Computed values

1. Sb6S3Se2Te4 (space group Cm), at a pressure of 4.5 GPa: optB88-vdW volume 27.6 Å³ per atom
2. Cu2CdPbS2Se2 (space group C2): PET-OMAD-S (machine-learned potential) lowest optical phonon at the zone centre (negative if imaginary) 48.81 cm⁻¹
3. spinel nickel germanate, ε_biax = +1% in the (001) plane: PBEsol0 magnetic moment 0.57 μB per atom
4. Mo2Al3 (space group Fdd2), on the lattice of Nb2Al3: r2SCAN meta-GGA mean distance to the nearest neighbour 2.663 Å, mean distance from the Mo site to its 13 nearest neighbours 2.939 Å